Computed values

## (100) HfF<sub>4</sub> surface, top Hf atom (originally bonded to 6 F) carrying 4 SCH3 (the surface has 4 F fewer), 1.52 nm² cell
r²SCAN+rVV10 results
remark: a state may be metastable
Hf Bader charge: 2.47 e
total Bader charge of the ligands: -1.94 e
distance the Hf atom is displaced outwards: 0.46 angstrom
smallest bond length linking the hafnium atom to the surface: 2.13 angstrom
number of unbroken bonds between the Hf atom and the surface: 3